## Li2NiSi(0001) surface in P63/mmc, spin polarization neglected
r2SCAN meta-GGA results
work function: 2.68 eV

## BiGaTeO6 in P-31c
r2SCAN meta-GGA results
magnetic moment per atom: 0.00 μ_B/atom